Computed values

At the WC level, Al10CoTa in R-3 (-0.8% isotropic strain within the (0001) plane) shows a density of states within about 0.4 eV of the Fermi level of 0.352 states/eV per atom. According to PBEsol, NbZrSrBaO6 in F-43m has a lattice constant a of 8.195 Å, a density of 6.097 g/cm³ and a mean distance to the nearest neighbour of 2.196 Å. According to WC, W2MoTa in P2/m has a density of states within about 0.2 eV of the Fermi level of 0.376 states/eV per atom and a mean Fermi velocity of 7.744 10⁵ m/s. At the LDA level, SnSi5C3Ge3 in P3m1 shows a calculated band gap of 0.00 eV.